Computed values

CaAs [P-62m], C on As's site, site 2e at 0 0 0.29 by hybrid DFT (HSE06) (remark: further charges may be stable) -> transition level above valence band (+1/0) 0.19 eV, transition level below conduction band (+1/0) 0.20 eV
Cd$_3$SiO$_5$ [#129], H interstitial by DD-RSH-CAM -> transition level above valence band (+1/0) 3.71 eV, transition level below conduction band (+1/0) 0.02 eV